(110) GaP substrate covered with 2 atomic planes of MgS followed by Ti
functional: our DFT code (PBE)
n-type Schottky barrier height: 1.66 eV
log10 of the midgap density of states: 13.01 per eV and cm²
interface separation work (W_sep): 1.26 J/m2
pinning factor S: 0.28

(110) GaP substrate covered with 2 atomic planes of ZnS followed by Ca
functional: our DFT code (LDA)
n-type Schottky barrier height: 1.25 eV
log10 of the midgap density of states: 13.23 per eV and cm²
interface separation work (W_sep): 1.34 J/m2
pinning factor S: 0.27

Au on AO-ended BaZrO3 at +0% strain, with Ti in its skin
functional: HSE06 conduction edge with PBEsol band alignment
n-type Schottky barrier height: 2.71 eV

Pt on 3-plane CdS on Ge(110)
functional: our DFT code (LDA)
n-type Schottky barrier height: 0.655 eV
log10 of the midgap density of states: 13.11 per eV and cm²
interface separation work (W_sep): 1.29 J/m2

(110) GaAs substrate covered with 3 atomic planes of ZnSe followed by La
functional: our DFT code (LDA)
n-type Schottky barrier height: 0.732 eV
interface separation work (W_sep): 1.18 J/m2

Zr3Si5 on Si, 1/3 Be in plane 2, doped to 3 × 10²⁰ cm⁻³
functional: our DFT code (r²SCAN)
n-type Schottky barrier height: 0.680 eV
depth of the Fermi level in the slab's own bands: 0.00 eV
log₁₀(p-type contact resistivity ρc): -9.09 Ω cm²

Ir/Si(110) with an interlayer of As
functional: our DFT code (PBE)
n-type Schottky barrier height: 0.648 eV
log10 of the midgap density of states: 14.40 per eV and cm²
interface separation work (W_sep): 1.39 J/m2

NiSi2 on Si, type A, Pt first, doped to 2 × 10²⁰ cm⁻³
functional: VASP (PBE)
n-type Schottky barrier height: 0.400 eV
depth of the Fermi level in the slab's own bands: 0.00 eV
log₁₀(p-type contact resistivity ρc): -8.80 Ω cm²